Computed values

- AsLa₆P₂S₃ (space group C2/m): r2SCAN+rVV10 absorption cross section per unit volume of a small sphere in water from 400 to 700 nm 9.0 μm²/μm³, absorption cross section per unit volume of a small sphere in water from 700 to 1350 nm 25 μm²/μm³
- 1T-PtSe₂: r2SCAN+rVV10 absorption cross section per unit volume of a small sphere in water from 400 to 700 nm 11 μm²/μm³, absorption cross section per unit volume of a small sphere in water from 700 to 1350 nm 3.2 μm²/μm³
- Sc8C3O3N (space group R-3m): r2SCAN meta-GGA absorption cross section per unit volume of a small sphere in water from 400 to 700 nm 15 μm²/μm³, absorption cross section per unit volume of a small sphere in water from 700 to 1350 nm 7.8 μm²/μm³
- PdPt₅Sb₂ (space group Pbam): r2SCAN meta-GGA absorption cross section per unit volume of a small sphere in water from 400 to 700 nm 11 μm²/μm³, absorption cross section per unit volume of a small sphere in water from 700 to 1350 nm 4.0 μm²/μm³